| Formula | Space group | Method | Result |
|---|---|---|---|
| TlBa24N8F23 | Cm | r2SCANh | calculated E_g (with SOC) 1.04 eV; calculated density 5.18 g/cm^3; energy above the lowest-energy combination of other phases 80 meV/atom |
| Ca6BiGe8O24 | C2 | hybrid DFT (HSE06) | calculated E_g (with SOC) 1.79 eV; calculated density 4.97 g/cm^3; energy above the lowest-energy combination of other phases 74 meV/atom |
| CaBi7V8O32 | P1 | hybrid DFT (HSE06) | calculated E_g (with SOC) 0.98 eV |
| Lu7AgGe4O20 | C2/c | hybrid DFT (HSE06) | calculated E_g (with SOC) 2.38 eV |
| K7Ba8InNb8S32 | P1 | HSEsol | calculated E_g (with SOC) 2.93 eV; calculated density 3.39 g/cm^3; energy above the lowest-energy combination of other phases 31 meV/atom |
| K6TaNb5O18 | Pmm2 | hybrid DFT (HSE06) | calculated E_g (with SOC) 2.98 eV |
| Ag16Mg8RuSi7Se32 | P-42m | HSEsol | calculated E_g (with SOC) 1.20 eV; calculated density 5.02 g/cm^3; energy above the lowest-energy combination of other phases 76 meV/atom |
| Ag15Ge2P15N32 | P1 | hybrid DFT (HSE06) | calculated E_g (with SOC) 2.72 eV; calculated density 6.23 g/cm^3; energy above the lowest-energy combination of other phases 178 meV/atom |
| CuIn17Sb6S36 | Pm | HSEsol | calculated E_g (with SOC) 0.79 eV; calculated density 4.75 g/cm^3; energy above the lowest-energy combination of other phases 65 meV/atom |
| PtTa7Nb7WO40 | Cm | r2SCANh | calculated E_g (with SOC) 2.97 eV; calculated density 4.94 g/cm^3; energy above the lowest-energy combination of other phases 100 meV/atom |
| La12AuTa3O28 | P2/m | r2SCANh | calculated E_g (with SOC) 2.49 eV; calculated density 7.24 g/cm^3; energy above the lowest-energy combination of other phases 25 meV/atom |
| TiSi15Se16S16 | P1 | hybrid DFT (HSE06) | calculated E_g (with SOC) 2.74 eV |
| PbCd5O4(BO3)2 | Pnma | hybrid DFT (HSE06) | calculated E_g (with SOC) 2.13 eV |
| Mg7Ga8GeSe12S8 | P3m1 | HSE06+D3 | calculated E_g (with SOC) 0.89 eV; calculated density 4.34 g/cm^3; energy above the lowest-energy combination of other phases 26 meV/atom |
| LiAgZn4Al2O8 | P21 | hybrid DFT (HSE06) | calculated E_g (with SOC) 2.73 eV |
| AuSc23Se24S24 | P1 | hybrid DFT (HSE06) | calculated E_g (with SOC) 1.16 eV |